Calculations on substitutional B on Si sites at the Σ11 (113)[1-10] STGB in fluorite CoSi2 (1.07 solute atoms per nm²) with GGA-PBEsol (remark: not checked against measurements) yield a segregation energy from the same sort of site in bulk CoSi2 (negative if bound) (most stable site) of -1.24 eV.